DFT results

PET-MAD-S 1.6 (machine-learned potential) predicts that SrCaMgH₆ (space group #156) has a formation energy of -0.5 eV/atom.

PBEsol gives ordered Rb₀.₂₅K₁.₇₅O (space group #44) a formation energy of -1.0 eV/atom.

r2SCAN+D3(BJ) gives YCu2Bi2Te2O4 (space group I4/mmm) a formation energy of -1.5 eV/atom.

LAK gives K₃Mg₂F₇ (space group #139) (remark: doubtful: it includes the strain energy of another functional's geometry) a formation energy of -3.6 eV/atom.

LDA gives CsTaCl₃ (space group #194) (remark: doubtful: it includes the strain energy of another functional's geometry) a formation energy of -1.5 eV/atom.

OFR2 gives Si₃C₂ (space group #119) (remark: doubtful: it includes the strain energy of another functional's geometry) a formation energy of 0.6 eV/atom.

PBEsol predicts that In₅GaAl₂N₄P₄ (space group #6) has a formation energy of -0.2 eV/atom.

PET-OMAD-S (machine-learned potential) gives a 2D slab of ordered HfS₀.₅Se₁.₅ a formation energy of -1.4 eV/atom.

MACE-MPA-0 (machine-learned potential) gives Ta₃PdPt₂ (space group #123) a formation energy of -0.5 eV/atom.

r2SCAN+rVV10 predicts that MoRuAl (space group P-6m2) has a formation energy of -0.1 eV/atom.

MS-B86bl gives NbSn2S6 (space group R-3) (remark: doubtful: it includes the strain energy of another functional's geometry) a formation energy of -0.5 eV/atom.

PET-OMat-S (machine-learned potential) predicts that TiTa₂ (space group #194) has a formation energy of 0.2 eV/atom.

r²SCAN predicts that Cs2TiCl2Br4 (space group I4/mmm) has a formation energy of -2.0 eV/atom.

PBEsol gives CeLi₂Au₃ (space group #123) a formation energy of -0.5 eV/atom.

r²SCAN gives Mn2NiGe (space group P4/mmm) (remark: doubtful) a formation energy of -0.2 eV/atom.

WC gives B6P3AsSb2 (space group P3m1) (remark: doubtful: it includes the strain energy of another functional's geometry) a formation energy of 0.0 eV/atom.

r2SCAN+rVV10 gives VMoPt₈ (space group #83) a formation energy of -0.3 eV/atom.

PET-OMat-S (machine-learned potential) gives SnSi₇C₃Ge₅ (space group #160) a formation energy of 0.3 eV/atom.

MS2 gives CaCu4P2 (space group Cmmm) (remark: doubtful: it includes the strain energy of another functional's geometry) a formation energy of -0.4 eV/atom.

HSE06 predicts that Sc₂TiN₃ (space group #164) (remark: doubtful: it includes the strain energy of another functional's geometry) has a formation energy of -2.0 eV/atom.

vdW-DF-cx predicts that ordered Hf₀.₅Zr₀.₅In₃ (space group #129) (remark: doubtful: it includes the strain energy of another functional's geometry) has a formation energy of -0.2 eV/atom.

LDA gives Cu₃Ag₃Sn₂Bi₂ (space group #6) a formation energy of 0.1 eV/atom.

r²SCAN predicts that Ba3Mo2O9 (space group R-3m) has a formation energy of -2.8 eV/atom.

SCAN gives Co2WSi3 (space group P-4m2) (remark: doubtful: it includes the strain energy of another functional's geometry) a formation energy of -0.3 eV/atom.